Calculated properties

1. tetragonal Mn3FeRh2 (P4/mmm): SevenNet-0 (machine-learned potential) (remark: without LO-TO splitting) maximum zone-center phonon frequency (no LO-TO splitting) 322 cm^-1
2. orthorhombic Ga2SSe2 (Imm2): r2SCAN meta-GGA E_form -0.74 eV/atom
3. tetragonal FeCu2Pt (P4/mmm): HSE06 hybrid DFT (remark: doubtful: the cell and its end members may not have kept one structure) ΔE_mix vs. Pm-3m Fe3Pt and Pm-3m Cu3Pt 6.175 meV per atom
4. trigonal BaLa2Se3 (P-3m1): DFT (PBEsol) compression modulus 63 GPa
5. cubic Cs3OI (Pm-3m): r2SCAN meta-GGA harmonic average of the effective mass of holes over crystal directions 1.026 mₑ
6. cubic Sr2AlVO6 (Fm-3m): N12 E_form -2.78 eV/atom
7. orthorhombic RhPt5 (Cmmm), -1.5% biaxial strain in the (010) plane: rMGGAC N(E) within ~0.2 eV of EF 1.717 states/eV per atom
8. trigonal GeSnS3Te (P3m1), -0.5% biaxial strain in the (0001) plane: r2SCAN+D3(BJ) softest optical mode frequency at q = 0 (negative if unstable) 26.07 cm^-1